{"formula": "half-Heusler ZrCoAs", "case": "at 600 K", "xc": "r2SCAN", "frequency at 50% cumulative lattice thermal conductivity [cm-1]": 129, "frequency at 90% cumulative lattice thermal conductivity [cm-1]": 206}